Formula, Symmetry, Method, Result
Ag2SiS3, "P2_1/c, No. 14", r2SCAN, reaction energy for loss of solid sulfur 0.53 eV per S atom; first-stage gravimetric sulfur release capacity 9.4 %
SnSc3B, "Pm-3m, No. 221", r2SCAN, theoretical density 4.37 g cm⁻³; E_compound − E_competing phases -12 meV/atom; cohesive energy (E_coh) 4.98 eV atom⁻¹; density of states at the Fermi level 0.24 per eV per atom